With harmonic transition-state theory on optB88-vdW//rev-vdW-DF2, we obtain for SiH$_{3}$CH$_{3}$* → SiH$_{2}$CH$_{3}$* + H* on Si-terminated C54-TiSi$_{2}$(111) with 5.9 I/nm² preadsorbed (surface cell area 1.36 nm²) (remark: the same calculation in rev-vdW-DF2 missed its lab check on clean surfaces' barriers; the surface itself rearranges; the layer has a lower arrangement that the search missed; the layer rearranges into a higher form than its reference, and a lower one may exist) a base-10 logarithm of the per-site reverse rate constant in s⁻¹ at 300 °C and unit coverages of 6.0.

Calculations on Co at the Mo/TaN coincidence phase boundary, (110) plane of Mo against the N-terminated (0001) plane of WC-type TaN (one impurity atom per 1.05 nm², near-coincidence match of 15:14 surface cells, in-plane rotation 0.4°, misfit accommodated by straining TaN 1.4% and -0.7%) with r2SCAN (remark: this method missed its lab check; an idealized interface, with no sites tried inside the TaN; the fracture surfaces are metastable) yield a Δ(2γ_int) per solute atom in the Rice-Wang model, solute on the Mo fracture surface (negative = embrittling) of -0.60 eV and a change in ideal work of separation per area, solute remaining on the Mo surface of -0.09 J/m^2.